DFT results

SevenNet-0 (machine-learned potential) gives Ti7C2N5 [C2/m] a bulk modulus of 286 GPa.

DFT-r2SCAN gives Hf$_2$ZrNi$_4$Ge$_2$Si$_2$ [Imm2] a bulk modulus of 177 GPa.

PET-OMat-S (machine-learned potential) predicts that the V-Co-Ru compound V$_4$CoRu$_3$ [Im$\bar{3}$m] has a bulk modulus of 217 GPa.

DFT-PBEsol gives LaAl3S6 [R3] a bulk modulus of 75 GPa.

PET-OMAD-S (machine-learned potential) predicts that Cd2SnSe3S [P1] has a bulk modulus of 29 GPa.

DFT-PBEsol predicts that MgCdPbHgSe4 [I-4] has a bulk modulus of 45 GPa.

PET-MAD-S 1.6 (machine-learned potential) gives Cu$_3$AuInSb (copper gold indium antimonide) [R3m] a bulk modulus of 73 GPa.

DFT-PBEsol predicts that TiTa2Ru4Al [P4/mmm] has a bulk modulus of 247 GPa.

PET-MAD-S 1.6 (machine-learned potential) predicts that the Ca-In-Ga compound Ca$_5$InGa$_2$ [I4/mcm] has a bulk modulus of 30 GPa.

DFT-PBEsol gives Zr$_4$SnPN$_2$ [P$\bar{6}$m2] a bulk modulus of 170 GPa.

PET-OMat-S (machine-learned potential) gives BaCaCoN$_2$ (barium calcium cobalt nitride) [C2/m] a bulk modulus of 56 GPa.

DFT-r2SCAN gives Nb$_4$Pd$_3$PtGe$_4$ (niobium palladium platinum germanide) [Pm] a bulk modulus of 193 GPa.